[HSE06] Ce3O8Zr in P4/mmm, P4/mmm before relaxation: computed direct band gap = 3.670 eV
[PBEsol] PbSSeZn in P3m1, in the PbCdSSe lattice: computed direct band gap = 1.517 eV